{"formula": "ScIn3 on AlN(000-1)", "xc": "r2SCAN with HSE06 band edges", "remark": "this method failed its lab check", "electron injection barrier [eV]": 1.97, "hole injection barrier [eV]": 3.63}
{"formula": "film of Nb3Pb on SiGe (110)", "xc": "r2SCAN with HSE06 band edges", "remark": "this method failed its lab check", "electron injection barrier [eV]": 0.70, "hole injection barrier [eV]": 0.33}
{"formula": "film of ZrNi on 6H-SiC (000-1)", "xc": "r2SCAN with HSE06 band edges", "remark": "this method failed its lab check", "electron injection barrier [eV]": 1.74, "hole injection barrier [eV]": 1.17}
{"formula": "Pm-3m NiAl (110) on C2/c Nb2O5 (001)", "xc": "r2SCAN+rVV10 with HSE06 band edges", "remark": "this method failed a lab check: a barrier's change between two metals on one substrate", "electron injection barrier [eV]": 0.25, "hole injection barrier [eV]": 3.85}
{"formula": "a-Sr0.6Si0.4O1.4/4H-SiC", "xc": "r2SCAN with hybrid band edges", "remark": "a learned potential made the glass; this method failed a lab check: barrier for electrons", "ΔEc (Sr0.6Si0.4O1.4 minus 4H-SiC) [eV]": 1.468}
{"formula": "Pm-3n Mo3Ge (110) on P3_221 SiO2 (01-11)", "xc": "r2SCAN+rVV10 with HSE06 band edges", "remark": "this method failed a lab check: a barrier's change between two metals on one substrate", "electron injection barrier [eV]": 2.83, "hole injection barrier [eV]": 5.04}
{"formula": "Re (0001) contact to phosphorene monolayer", "xc": "r2SCAN+rVV10 with HSE06 band edges", "remark": "the sheet didn't stay whole; this method failed a lab check: a barrier's change between two contacts, against spectra", "electron injection barrier [eV]": 0.597, "hole injection barrier [eV]": 0.92}
{"formula": "Pm-3m VIr3 (100) on I-42m Cu2ZnSiTe4 (001)", "xc": "r2SCAN+rVV10 with HSE06 band edges", "remark": "this method failed a lab check: a barrier's change between two metals on one substrate", "electron injection barrier [eV]": 0.53, "hole injection barrier [eV]": 0.34}
{"formula": "AgMg(110) on SiC(10−10) (4H structure)", "xc": "r2SCAN+rVV10 with HSE06 band edges", "electron injection barrier [eV]": 1.81}
{"formula": "film of Sc5Pb3 on ZnO (000-1)", "xc": "r2SCAN with HSE06 band edges", "remark": "this method failed its lab check", "electron injection barrier [eV]": -0.12, "hole injection barrier [eV]": 2.62}
{"formula": "film of Rh2Si on InAlAs2 (001)", "xc": "r2SCAN with HSE06 band edges", "remark": "this method failed a lab check: a barrier's change between two contacts on one III–V crystal; this method failed a lab check: a barrier's change between two nitrides or other such compounds on Si or Ge", "electron injection barrier [eV]": 0.61, "hole injection barrier [eV]": 0.75}
{"formula": "a-Sn0.9Mg0.1O1.9/GaN", "xc": "r2SCAN with hybrid band edges", "remark": "a learned potential made the glass; this method failed a lab check: barrier for electrons", "ΔEc (Sn0.9Mg0.1O1.9 minus GaN) [eV]": -1.107}
{"formula": "film of Ta on AlGaSb2 (001)", "xc": "r2SCAN with HSE06 band edges", "remark": "this method failed a lab check: a barrier's change between two contacts on one III–V crystal; this method failed a lab check: a barrier's change between two nitrides or other such compounds on Si or Ge", "electron injection barrier [eV]": 0.52, "hole injection barrier [eV]": 0.33}
{"formula": "Pd (111)/scheelite-structured CaWO4 (112) stack", "xc": "r2SCAN+rVV10 with HSE06 band edges", "electron injection barrier [eV]": 2.04}
{"formula": "Ti5Sn3 on 6H-SiC(0001)", "xc": "r2SCAN with HSE06 band edges", "remark": "this method failed its lab check", "electron injection barrier [eV]": 0.66, "hole injection barrier [eV]": 2.25}
{"formula": "monolayer PtSe2 on 1T-TaSe2", "xc": "r2SCAN+rVV10 with HSE06 band edges", "remark": "this method failed a lab check: a barrier's change between two contacts, against spectra", "electron injection barrier [eV]": 0.902, "hole injection barrier [eV]": 0.84}
{"formula": "Fd-3m ZrMo2 (110) on C2/m Al2O3 (100)", "xc": "r2SCAN+rVV10 with HSE06 band edges", "remark": "this method failed a lab check: a barrier's change between two metals on one substrate", "electron injection barrier [eV]": 1.41, "hole injection barrier [eV]": 5.23}
{"formula": "Cr on BAs(001)", "xc": "r2SCAN with HSE06 band edges", "remark": "this method failed a lab check: a barrier's change between two contacts on one III–V crystal; this method failed a lab check: a barrier's change between two nitrides or other such compounds on Si or Ge", "electron injection barrier [eV]": 0.92, "hole injection barrier [eV]": 0.84}
{"formula": "amorphous Al0.9Hf0.1O1.55 on monolayer MoS2", "xc": "r2SCAN with hybrid band edges", "remark": "a learned potential made the glass; this method failed its lab check", "ΔEc (Al0.9Hf0.1O1.55 minus MoS2) [eV]": 2.239, "ΔEv (barrier for holes from MoS2 into Al0.9Hf0.1O1.55) [eV]": 2.779}
{"formula": "CoGa3 on ZnO(0001)", "xc": "r2SCAN with HSE06 band edges", "remark": "this method failed its lab check", "electron injection barrier [eV]": 0.14, "hole injection barrier [eV]": 2.36}
{"formula": "CuZn (110)/B-type pentoxide-structured Ta2O5 (110) stack", "xc": "r2SCAN+rVV10 with HSE06 band edges", "electron injection barrier [eV]": 1.41}
{"formula": "film of LaZn5 on SiGe (110)", "xc": "r2SCAN with HSE06 band edges", "remark": "this method failed its lab check", "electron injection barrier [eV]": 0.69, "hole injection barrier [eV]": 0.35}
{"formula": "Cd(0001) on ZnWO4(010) (wolframite structure)", "xc": "r2SCAN+rVV10 with HSE06 band edges", "electron injection barrier [eV]": 0.39}
{"formula": "film of Sc on GaSb (100)", "xc": "r2SCAN with HSE06 band edges", "remark": "this method failed a lab check: a barrier's change between two contacts on one III–V crystal; this method failed a lab check: a barrier's change between two nitrides or other such compounds on Si or Ge", "electron injection barrier [eV]": 0.05, "hole injection barrier [eV]": 0.49}
{"formula": "Co on CdS(000-1)", "xc": "r2SCAN with HSE06 band edges", "remark": "this method failed a lab check: a barrier's change between two contacts on one III–V crystal; this method failed a lab check: a barrier's change between two nitrides or other such compounds on Si or Ge", "electron injection barrier [eV]": 0.38, "hole injection barrier [eV]": 1.78}
{"formula": "film of ZrC on GaN (000-1)", "xc": "r2SCAN with HSE06 band edges", "remark": "this method failed its lab check", "electron injection barrier [eV]": 0.65, "hole injection barrier [eV]": 2.51}
{"formula": "film of PtGe on ZnO (10-10)", "xc": "r2SCAN with HSE06 band edges", "remark": "this method failed its lab check", "electron injection barrier [eV]": -0.01, "hole injection barrier [eV]": 2.51}
{"formula": "TiN (100) contact to PdS2 monolayer", "xc": "r2SCAN+rVV10 with HSE06 band edges", "remark": "this method failed a lab check: a barrier's change between two contacts, against spectra", "electron injection barrier [eV]": 0.584, "hole injection barrier [eV]": 1.653}
{"formula": "film of Ti2In5 on O-terminated diamond (100)", "xc": "r2SCAN with HSE06 band edges", "remark": "this method failed its lab check", "electron injection barrier [eV]": 3.24, "hole injection barrier [eV]": 2.06}
{"formula": "film of NiSi on Si (110), with segregated Pt", "xc": "r2SCAN with HSE06 band edges", "remark": "this method failed its lab check", "electron injection barrier [eV]": 0.54, "hole injection barrier [eV]": 0.58}
{"formula": "Fm-3m Pt (111) on Cmc2_1 Mg2PN3 (100)", "xc": "r2SCAN+rVV10 with HSE06 band edges", "remark": "this method failed a lab check: a barrier's change between two metals on one substrate", "electron injection barrier [eV]": 3.38, "hole injection barrier [eV]": 1.77}
{"formula": "Au (111)/BaO-terminated cubic perovskite-structured BaSnO3 (001) stack", "xc": "r2SCAN+rVV10 with HSE06 band edges", "electron injection barrier [eV]": 1.06}